First-principles data

- bare Au(111), ordered monolayer of the thiol C11H24OS (R-SH → RS* + ½ H2, R = 11-hydroxyundecyl), 4.58 molecules per nm², 1 per cell: rev-vdW-DF2 (remark: not checked against measurements; without the herringbone reconstruction) substrate work function before coating 5.44 eV
- (100) face of bare copper, ordered monolayer of the thiol C6HF5S (R-SH → RS* + ½ H2, R = pentafluorophenyl), areal density 3.94 nm⁻², 2-molecule supercell: r2SCAN+rVV10 on rev-vdW-DF2 geometries (remark: not checked against measurements) substrate work function before coating 4.69 eV
- bare CoSi2(111), ending in a Si-Co-Si trilayer, ordered monolayer of the amine C18H39N (R-NH2 → RNH2*, R = octadecyl), areal density 5.47 nm⁻², 2-molecule supercell: BEEF-vdW on rev-vdW-DF2 geometries (remark: not checked against measurements) substrate work function before coating 5.36 eV
- (110) face of bare tantalum, ordered monolayer of the carboxylic acid C12H24O3 (R-COOH → RCOO* + ½ H2, R = 11-hydroxyundecyl), areal density 4.35 nm⁻², 1-molecule supercell: rev-vdW-DF2 (remark: not checked against measurements) substrate work function before coating 4.98 eV
- bare Ir(111), ordered monolayer of the alcohol C8H18O (R-OH → RO* + ½ H2, R = octyl), 3.93 molecules per nm², 1 per cell: BEEF-vdW on rev-vdW-DF2 geometries (remark: not checked against measurements) substrate work function before coating 5.71 eV
- (111) face of bare aluminum, ordered monolayer of the phosphonic acid C12H24F3O3P (R-PO(OH)2 → RPO3H* + ½ H2, R = 12,12,12-trifluorododecyl), areal density 4.15 nm⁻², 2-molecule supercell: rev-vdW-DF2 (remark: not checked against measurements) substrate work function before coating 4.23 eV
- pristine (110) face of RuO2, ordered monolayer of the thiol C6H6S (R-SH → RS* + H*, R = phenyl, H* on a surface anion), areal density 5.1 nm⁻², 2-molecule supercell: BEEF-vdW on rev-vdW-DF2 geometries (remark: not checked against measurements; r2SCAN+rVV10's magnetism here may be an artefact) substrate work function before coating 5.78 eV
- (111) face of bare nickel, ordered monolayer of the carboxylic acid C3H6O2 (R-COOH → RCOO* + ½ H2, R = ethyl), areal density 4.81 nm⁻², 1-molecule supercell: optB88-vdW on rev-vdW-DF2 geometries (remark: not checked against measurements; noisy by about 0.05 eV) substrate work function before coating 5.38 eV
- uncoated θ-TaN(0001) whose outermost layer is Ta, ordered monolayer of the thiol C6H6S (R-SH → RS* + ½ H2, R = phenyl), areal density 3.84 nm⁻², 2-molecule supercell: optB88-vdW on rev-vdW-DF2 geometries (remark: not checked against measurements; noisy by about 0.05 eV) substrate work function before coating 5.26 eV
- pristine (100) face of TiC, ordered monolayer of the amine C4H11N (R-NH2 → RNH2*, R = butyl), areal density 5.36 nm⁻², 1-molecule supercell: optB88-vdW on rev-vdW-DF2 geometries (remark: not checked against measurements; noisy by about 0.05 eV) substrate work function before coating 4.69 eV
- bare WC(0001), ending in W, ordered monolayer of the carboxylic acid C9H18O2 (R-COOH → RCOO* + ½ H2, R = octyl), areal density 4.55 nm⁻², 1-molecule supercell: BEEF-vdW on rev-vdW-DF2 geometries (remark: not checked against measurements) substrate work function before coating 5.09 eV
- bare tetragonal W2N(001), of the β-Mo2N type, ordered monolayer of the carboxylic acid C9H18O2 (R-COOH → RCOO* + ½ H2, R = octyl), 5.46 molecules per nm², 1 per cell: optB88-vdW on rev-vdW-DF2 geometries (remark: not checked against measurements; noisy by about 0.05 eV) substrate work function before coating 4.23 eV
- pristine (110) face of RuAl, ordered monolayer of the carboxylic acid C8H8O2 (R-COOH → RCOO* + ½ H2, R = benzyl), areal density 3.19 nm⁻², 2-molecule supercell: rev-vdW-DF2 (remark: not checked against measurements; r2SCAN+rVV10's magnetism here may be an artefact) substrate work function before coating 4.95 eV
- (110) face of bare niobium, ordered monolayer of the carboxylic acid C19H38O2 (R-COOH → RCOO* + ½ H2, R = octadecyl), areal density 3.72 nm⁻², 2-molecule supercell: optB88-vdW on rev-vdW-DF2 geometries (remark: not checked against measurements; noisy by about 0.05 eV) substrate work function before coating 4.70 eV
- (110) face of bare tungsten, ordered monolayer of the phosphonic acid C18H39O3P (R-PO(OH)2 → RPO3H* + ½ H2, R = octadecyl), areal density 4.72 nm⁻², 1-molecule supercell: optB88-vdW on rev-vdW-DF2 geometries (remark: not checked against measurements; noisy by about 0.05 eV) substrate work function before coating 5.07 eV
- (110) face of bare molybdenum, ordered monolayer of the carboxylic acid C12H22O2 (R-COOH → RCOO* + ½ H2, R = undec-10-enyl), areal density 4.77 nm⁻², 1-molecule supercell: BEEF-vdW on rev-vdW-DF2 geometries (remark: not checked against measurements) substrate work function before coating 4.79 eV
- (111) face of bare platinum, ordered monolayer of the phosphonic acid C12H11O3P (R-PO(OH)2 → RPO3H* + ½ H2, R = biphenyl-4-yl), areal density 4.28 nm⁻², 2-molecule supercell: optB88-vdW on rev-vdW-DF2 geometries (remark: not checked against measurements; noisy by about 0.05 eV) substrate work function before coating 5.99 eV
- (0001) face of bare ruthenium, ordered monolayer of the thiol C6HF5S (R-SH → RS* + ½ H2, R = pentafluorophenyl), areal density 3.17 nm⁻², 2-molecule supercell: optB88-vdW on rev-vdW-DF2 geometries (remark: not checked against measurements; noisy by about 0.05 eV) substrate work function before coating 5.32 eV
- bare NiAl(110), ordered monolayer of the thiol C2H6S (R-SH → RS* + ½ H2, R = ethyl), 4.33 molecules per nm², 1 per cell: optB88-vdW on rev-vdW-DF2 geometries (remark: not checked against measurements; noisy by about 0.05 eV) substrate work function before coating 4.89 eV
- (111) face of bare rhodium, ordered monolayer of the carboxylic acid C7HF5O2 (R-COOH → RCOO* + ½ H2, R = pentafluorophenyl), areal density 3.22 nm⁻², 2-molecule supercell: optB88-vdW on rev-vdW-DF2 geometries (remark: not checked against measurements; noisy by about 0.05 eV) substrate work function before coating 5.46 eV
- pristine (100) face of TiN, ordered monolayer of the phosphonic acid C11H26NO3P (R-PO(OH)2 → RPO3H* + ½ H2, R = 11-aminoundecyl), areal density 4.48 nm⁻², 2-molecule supercell: optB88-vdW on rev-vdW-DF2 geometries (remark: not checked against measurements; noisy by about 0.05 eV) substrate work function before coating 3.18 eV